Simulation summary

Q: What does r²SCAN ΔSCF on r²SCAN+rVV10 geometries give for a surface Cu atom (bonded to H and 9 Cu, and to Al of the adsorbate; 0.1 Å above the adsorbate-free surface's top heavy atom; one of 2 alike) beside reacted AlH3(NMe3) (split into C3H11AlN (on Cu) and H (on Cu)) on pristine copper (111) substrate (coverage = 1.14/nm2) (remark: its lab check passed, but had no case like this; other products may be lower)?
A: The core-level Cu 2p3/2 binding energy (from the Fermi level, calibrated to one measured line) is 933.12 eV, the core-level Cu 2p3/2 binding-energy shift (relative to the substrate's own line) is 0.31 eV, the initial-state part of the Cu 2p3/2 shift (relative to the substrate's own line) is 0.45 eV and the final-state (screening) part of the Cu 2p3/2 shift (relative to the substrate's own line) is -0.14 eV.